formula & system & method & remark & isotropic S-33 hyperfine coupling of the atom with the most spin (charge state +4) [MHz] \\
\hline
an O vacancy with added SH near the interface of amorphous SiO2 on amorphous InGaZnO4 & 0.8 Å into the amorphous InGaZnO4 from interface 1 & HSE06 & one site in one model; the passivant doesn't stay bonded at the defect; this method missed its lab check & 1.5 \\